Calculated properties

We ran DFT-r2SCAN on ScZrS<sub>2</sub> (R-3m, No. 166) (spin polarization neglected) and found that its density is 4.69 g/cm³, its cohesive energy is 5.73 eV/atom and its states at Fermi level is 0.54 per eV per atom.

We ran DFT-r2SCAN on Ti<sub>2</sub>Ge<sub>3</sub> (Cmce, No. 64) and found that its density is 6.21 g/cm³, its energy above competing phases is 124 meV/atom, its cohesive energy is 4.60 eV/atom and its states at Fermi level is 0.43 per eV per atom.

We ran DFT-r2SCAN on RaPt<sub>5</sub> (P6/mmm, No. 191) and found that its density is 16.77 g/cm³, its energy above competing phases is -47 meV/atom, its cohesive energy is 5.46 eV/atom and its states at Fermi level is 0.55 per eV per atom.

We ran r2SCAN+rVV10 on AuHf6Mo11O48 (P1) and found that its density is 5.25 g/cm³, its energy above competing phases is 96 meV/atom and its cohesive energy is 6.10 eV/atom.

When BaMgO<sub>2</sub> (Pnma, No. 62) is calculated with DFT-r2SCAN, the density is 5.39 g/cm³, the energy above competing phases is 101 meV/atom and the cohesive energy is 5.12 eV/atom.

When Cu<sub>3</sub>Mo<sub>2</sub>O<sub>8</sub>(OH)<sub>2</sub> (P-1, No. 2) is calculated with r2SCAN+U, the density is 4.35 g/cm³ and the energy above competing phases is -9 meV/atom. In the lab, Cu3Mo2O8(OH)2 (lindgrenite, P21/c) shows a density of 4.26 g/cm³.

We ran r2SCAN+rVV10 on Sr<sub>5</sub>Cr<sub>5</sub>O<sub>14</sub> (R-3m, No. 166) and found that its density is 5.15 g/cm³, its energy above competing phases is 6 meV/atom, its cohesive energy is 5.62 eV/atom and its states at Fermi level is 0.41 per eV per atom.

We ran DFT-r2SCAN on Ti<sub>4</sub>GaB<sub>2</sub> (Cmcm, No. 63) and found that its density is 4.75 g/cm³, its cohesive energy is 5.30 eV/atom and its states at Fermi level is 0.486 per eV per atom.

When Ca<sub>32</sub>Ti<sub>7</sub>WN<sub>32</sub> (P1, No. 1) is calculated with r2SCANh, the density is 3.30 g/cm³ and the energy above competing phases is 9 meV/atom.

We ran DFT-r2SCAN on BeP<sub>2</sub> (C2/c, No. 15) and found that its density is 2.49 g/cm³, its energy above competing phases is -217 meV/atom and its cohesive energy is 3.92 eV/atom. As measured, BeP2 (phase not stated) has a density of 2.49 g/cm³.

We ran DFT-r2SCAN on Mg<sub>3</sub>Ag<sub>4</sub>Sn (P4/mmm, No. 123) and found that its density is 6.96 g/cm³, its energy above competing phases is 25 meV/atom, its cohesive energy is 2.63 eV/atom and its states at Fermi level is 0.20 per eV per atom.

When PbTa<sub>2</sub>O<sub>6</sub> (Pnma, No. 62) is calculated with DFT-r2SCAN, the density is 9.15 g/cm³, the energy above competing phases is 0 meV/atom and the cohesive energy is 6.74 eV/atom.